First-principles data

F2 H1 Tl1 in P6_3/mmc, no. 194 was studied in HSE (remark: doubtful: two programs disagree under PBEsol), where its transverse elastic wave velocity in the polycrystal equals 0.851 km/s and its θD from elastic constants equals 105.2 K. Cd1 Mg3 O7 Zn3 in R3m, no. 160 was studied in SevenNet-0 (machine-learned potential), where its atomic volume equals 13 Å³/atom. Ga1 In1 Se2 Te2 Zn1 in C2, no. 5 was studied in r²SCAN, where its min. optical phonon freq. at Γ (imag. as negative) equals 58.55 cm⁻¹. Ge1 Lu1 Si1 in Cmcm, no. 63 was studied in MACE-MPA-0 (machine-learned potential), where its bulk modulus equals 89 GPa.